Calculated properties

- bare (100) facet of TiN, band of the Ti-Cl stretch of Cl bonded to Ti (one mode per cell) at the reacting site after the step HfCl4 → HfCl3* + Cl*, 1.2 nm² cell: r2SCAN+rVV10 (remark: not checked against measurements; the product may have lower forms; less sure, as it couples to atoms that were held) infrared intensity (per cell, field normal to the surface) 11 km/mol
- VN (P-6m2), interstitial Cl, most stable site, Cl takes a site of N and pushes that atom out, Cl next to 6 V and 9 N, host N displaced off the lattice sites, Cl taken from HCl with release of H2: RPBE on rescaled r2SCAN geometries (remark: not checked against measurements; the lowest interstitial has a host atom off its site, which may take a high barrier to reach; in the undisturbed crystal it would dissolve less, bind to vacancies much more strongly and perhaps move faster; the small cell strains the interstitial, raising its energy) solution energy (without zero-point energy) 9.30 eV, solution energy (with zero-point energy from r2SCAN) 9.34 eV
- IrAl3 (P63/mmc), cleavage on the (11-20) plane, Na3As-type structure, cut between atomic planes 2.13 Å apart, with Ir and Al outermost on both sides: r²SCAN rigid separation energy (at a rigid opening of 1.05 Å) 2.114 J/m², rigid separation energy (at a rigid opening of 1.4 Å) 2.549 J/m², rigid separation energy (at a rigid opening of 1.9 Å) 2.850 J/m², rigid separation energy (at a rigid opening of 2.6 Å) 3.025 J/m², rigid separation energy (at a rigid opening of 3.6 Å) 3.116 J/m², rigid separation energy (rigidly separated, far apart) 3.146 J/m²
- diamond (carbon), defect pair of tin on a lattice site and magnesium on a lattice site (Sn$_{C}$–Mg$_{C}$), charge -1, spin 1/2, about C1 symmetry, nucleus: Sn with 6 C at 1.99 to 2.31 Å and 1 Mg at 2.30 Å, part of the defect, 3.47 Å from the atom with the most spin: HSE06 (remark: the isotropic part lacks core polarization) isotropic ¹¹⁹Sn hyperfine coupling a -68.5 MHz, axial ¹¹⁹Sn hyperfine coupling b (A∥ = a + 2b) -7.56 MHz
- non-polar orthorhombic (Pbcn) HfO2 with N on 3.12% of the anion sites and H on 3.12% of the anion sites, stress-free, Hf32O60N2H2 cell: HSE06 on r2SCAN+rVV10 geometries (remark: not checked against measurements) highest filled level relative to the polar Pca21 phase's (aligned at the anions) 0.19 eV, lowest empty level relative to the polar Pca21 phase's (aligned at the anions) -0.03 eV
- interstitial oxygen (O) at the metastable coincident interface between N-terminated WC-type TaN(0001) and Al-terminated θ-CuAl$_2$(001), most stable interstitial site that displaces no host atom, one solute atom per 1.08 nm², matched at 3:15 surface cells, rotated by 15°, TaN strained by 0.1% and -3.7%: r²SCAN (remark: not checked against measurements; an idealized interface, with no sites tried inside the TaN; the clean interface may be only metastable; a lower structure may exist) segregation energy from an interstitial site in bulk CuAl2 (negative if bound) -0.69 eV
- bare, unpassivated (110) In$_{0.5}$Ga$_{0.5}$As, N atom (bonded to 2 C and Si, and to In of the surface) of intact adsorbed SiMe2(NMe2)2, coverage 0.69 per nm²: HSE06 ΔSCF on r2SCAN+rVV10 geometries (remark: not checked against measurements; the alloy is an ordered stand-in) core-level N 1s binding-energy shift (relative to N bonded to 2 C and Si in gaseous SiMe2(NMe2)2) 0.38 eV
- gaseous Rh(iPr-amd), name: (N,N'-diisopropylacetamidinato)rhodium: G0W0@ωB97X-D3(BJ)//ωB97X-D3(BJ) (remark: not checked against measurements; a ground state's spin is unsure; spin-contaminated) binding energy of occupied level 25 (counted from the highest, with levels of like energy grouped) 23.3 eV, binding energy of occupied level 26 (counted from the highest, with levels of like energy grouped) 23.3 eV, binding energy of occupied level 27 (counted from the highest, with levels of like energy grouped) 24.8 eV, binding energy of occupied level 28 (counted from the highest, with levels of like energy grouped) 26.6 eV, binding energy of occupied level 29 (counted from the highest, with levels of like energy grouped) 28.7 eV
- the gas-phase protolysis Mo(CH2CHCH2)Cp(CO)2 + HBr → MoCpBr(CO)2 + CH3CHCH2: PBE0-D3(BJ)//ωB97X-D3(BJ) (remark: the same calculation in ωB97M-V missed its lab check on transition metals' reaction enthalpies) reaction enthalpy at 298 K 10.8 kJ/mol
- amorphous In-Ga-Zn oxide (In:Ga:Zn = 2:3:1), O atom (bonded to 1 In, 1 Ga and 1 Zn; 2.85 Å from the defect) at an O vacancy holding two H (charge +2; as one H on metal and a hydroxyl; the missing O was bonded to 2 In and 1 Ga; nearest metals Ga at 1.8 Å, In at 2.1 Å, In at 2.5 Å, Ga at 2.9 Å and Zn at 3.1 Å): r²SCAN (remark: such values missed their lab check; a learned potential made the glass) quadrupole coupling C_Q of ¹⁷O 6.01 MHz, field-gradient asymmetry η 0.58
- a-InGaZnO$_4$ (cooling rate 3 K/ps), O atom (neighbours Ga at 1.93 Å (which has 4 O), Zn at 1.93 Å (4 O), In at 2.10 Å (5 O), Zn at 2.34 Å (5 O); H at 2.04 Å; 1.78 Å from the defect) at an O vacancy with one H 3.7 Å away (charge -1; as H on metal; the missing O was bonded to 1 In, 1 Ga and 2 Zn; the metals nearest to the vacant site are Ga at 1.2 Å, Ga at 1.7 Å, Ga at 2.8 Å, Zn at 3.0 Å and In at 3.3 Å): r²SCAN (remark: such values missed their lab check; a learned potential made the glass; it may ionize in a larger cell; metals trap two of the electrons, and in HSE06 such forms are almost never as stable as charge +1) quadrupole coupling C_Q of ¹⁷O 3.96 MHz, field-gradient asymmetry η 0.67
- interstitial hydrogen in amorphous indium gallium zinc oxide (In:Ga:Zn = 3:1:2), Fermi level at the conduction band minimum, against ½H2: r²SCAN (remark: a learned potential made the glass; the activation energy is too high, to judge by measurements) standard deviation over samples of the lowest formation energy plus long-range migration barrier (charge +1) 0.12 eV
- hydroxylated m-HfO$_2$(-111) (2.3 terminal OH and 2.3 μ-OH per nm²), band of the C-C stretch of CH bonded to two C and Hf (mixed with the bend of CH bonded to two C and Hf; the higher in wavenumber of 2 such; 4 modes per cell) at the reacting site after the step O-H* + HfCp2Cl2 → O-Hf(C5H5)2Cl* + HCl, 1.3 nm² cell: PBEsol (remark: such values missed their lab check in r2SCAN+rVV10; the product may have lower forms) harmonic wavenumber (intensity-weighted mean) 1377 cm-1
- zircon (ZrSiO$_4$), defect pair of a nitrogen-for-oxygen substitution and a fluorine-for-oxygen substitution (N$_{O}$–F$_{O}$), charge -1, spin 1/2, about Cs symmetry, nucleus: Zr with 7 O at 2.15 to 2.32 Å and 1 F at 2.26 Å, with the most spin: r2SCAN on HSE06 geometries (remark: this charge is never the stable one) net spin on the atom (in its Voronoi cell) 0.643 electrons
- gas-phase oxygen transfer Rh(hfac)(CO)2 + N2O → RhO(hfac)(CO)2 + N2, hfac: hexafluoroacetylacetonate: ωB97X-D3(BJ) activation entropy at 298 K and 1 bar (from separated reactants, triplet path) -133.9 J/(mol K), zero-point contribution to the activation enthalpy (from separated reactants, triplet path) -9.7 kJ/mol
- (111)-oriented polar orthorhombic Hf$_{0.5}$Zr$_{0.5}$O$_2$ (space group Pca2_1) between short-circuited (0001)-oriented ruthenium electrodes, 6 cation planes thick, ordered alloy, hcp Ru strained to fit the film, single domain, polarization counted from cubic fluorite, with Ga in place of all the outermost cations and 1/2 O removed for each outermost cation at its top interface, polarized toward the top interface, planes counted from the interface that the polarization points away from: r2SCAN+rVV10 (remark: not checked against measurements; an interface reacted) density of states at the Fermi level in cation plane 1 0.081 per eV per cation, density of states at the Fermi level in cation plane 2 0.0046 per eV per cation, density of states at the Fermi level in cation plane 3 0.00022 per eV per cation, density of states at the Fermi level in cation plane 4 0.00036 per eV per cation, density of states at the Fermi level in cation plane 5 0.0095 per eV per cation, density of states at the Fermi level in cation plane 6 0.060 per eV per cation